Computed values

r²SCAN+rVV10, against HSE06's band edges gives an interstitial Ni atom in CdI2-type silicon disulfide in P-3m1, trigonal an EC − ED of 0.78 eV and a trap depth of the deepest defect level, relative to the nearest band edge of 0.78 eV. DFT-r2SCAN gives LaPd in Cmcm a formation enthalpy of -0.84 eV atom⁻¹. As measured, it has a formation enthalpy of -150 kJ/mol, or -0.79 eV/atom (298 K, high temperature calorimetry). DFT-PBEsol gives half-Heusler LaPtBi in F-43m a magnetization M of 0.00 Bohr magnetons per atom. DFT-r2SCAN predicts that thorium tetraboride in P4/mbm, tetragonal has a bulk modulus of 204 GPa. DD-r²SCANH with spin-orbit coupling predicts that InSiTe3 in P-31m, trigonal has a computed energy gap of 0.91 eV. DFT-r2SCAN gives the (0001) surface of Sr3CoN3 in P63/m a γ_surf of 0.72 J/m2. DD-r²SCANH with spin-orbit coupling gives kesterite-type Cu2ZnSiTe4 a computed energy gap of 1.01 eV. As measured, Cu2ZnSiTe4 (stannite, I-42m) has a band gap of 1.47 eV (300 K, direct). DFT-r2SCAN gives W5CdB18 in P3m1, trigonal a magnetization M of 0.00 Bohr magnetons per atom.